formula & symmetry & system & functional & result \\
\hline
BaSb$_{2}$B$_{2}$O$_{7}$ & R32 & Te dopant on a Sb site & r2SCAN with HSE06 band edges & number of unpaired electrons (q = +1) 0.00; number of unpaired electrons (q = 0) 1; number of unpaired electrons (q = -1) 0.00 \\
rutile (titania) & - & Pt dopant on a Ti site & r2SCAN with HSE06 band edges & number of unpaired electrons (q = +2) 2; number of unpaired electrons (q = +1) 1; number of unpaired electrons (q = 0) 0.00; number of unpaired electrons (q = -1) 1; number of unpaired electrons (q = -2) 0.00 \\